Calculated properties

1. copper gallium fluoride (CuGaF6) (R-3): DFT-r2SCAN net magnetization 0.00 μ_B/atom
2. LiNbO3-type PbZnO3: r²SCANh net magnetization 0.00 μ_B/atom